First-principles data

We ran LDA on r2SCAN+rVV10 geometries on a vacuum-separated HfO2 (010) slab containing 6 cation planes and constructed from the non-centrosymmetric orthorhombic structure (space group Pca2_1) (polar axis c, 2×1 cell, bare, doped with 1 La for Hf and 1 interstitial H per 53 Å² cell, dopants in the middle layers) (remark: not checked against measurements) and found that its energy of solution of hexagonal La2O3 with uptake of H2O and formation of monoclinic HfO2 is -0.672 eV per La. When a free-standing (-111) film of 6 cation layers cut from monoclinic (P21/c) ZrO2 (2×1 cell, bare, doped with 2 La for Zr and 1 O vacancy per 89 Å² cell, dopants in the outermost cation layer) is calculated with PBEsol on r2SCAN+rVV10 geometries (remark: not checked against measurements), the La dissolution energy from hexagonal-phase La2O3, with monoclinic ZrO2 as by-product is -0.706 eV per La and the change in vacuum-level offset upon doping (face nearer the dopants minus far face) is -0.73 eV.